We ran DFT (PBEsol) on a (10$\bar{1}$0)-oriented film of MgScCu$_{2}$ (about 11 Å thick (on the ordered crystal's own axes), with Ag for the outermost Cu) and found that its work function is 3.96 eV.
We ran vdW-DF-C09 on the neutral selenium vacancy (site 2 of 5) in a sheet of NbMo$_{4}$SSe$_{9}$ (30-atom cell) (remark: doubtful) and found that its work function is 5.47 eV.
When the tetragonal Co$_{5}$Pd(110) surface (space group P4/mmm) (7.2 Å film) is calculated with DFT (r2SCAN), the work function is 4.52 eV.
When the orthorhombic CoIn$_{2}$(010) surface (space group Fddd) (7.0 Å film) is calculated with DFT (r2SCAN) (remark: doubtful), the work function is 4.08 eV.
When the (110) surface of Ag4Zn5Al (space group P4/mmm) (7.9 Å film) is calculated with HISS, the work function is 4.28 eV.
We ran rVV10 on the tetragonal TiVN(100) surface (space group P4/nmm) (6.0 Å film) and found that its work function is 3.76 eV.
When Ta substituting for Nb in a sheet of NbSn3S8 (1 in 4) is calculated with DFT (PBEsol), the work function is 5.66 eV.
We ran DFT (PBEsol) on the (100) surface of Sc3Pt2Al (space group Immm) (3.5 Å film) and found that its work function is 3.05 eV.
When the tetragonal Zr$_{2}$NbPd(110) surface (space group P4/mmm) (7.1 Å film) is calculated with hybrid DFT (HSE06), the work function is 4.07 eV.
When the (110) surface of Sc4Ru3Si (space group P4/mmm) (11.4 Å film) is calculated with BLYP, the work function is 3.80 eV.
We ran DFT (r2SCAN) on the (010) surface of TaNi4Ga (space group C2/m) (11.7 Å film) and found that its work function is 4.66 eV.
We ran DFT (r2SCAN) on a (100) film of YCu2Si2 (about 8 Å thick) and found that its work function is 4.20 eV.